First-principles data

| formula | space group | method | r2SCAN-calculated gap including spin-orbit effects [eV] |
|---|---|---|---|
| LiNbSeS | #164 | r2SCAN + SOC | 0.72 |
| BaAuScSe3 | #11 | r2SCAN + SOC | 0.38 |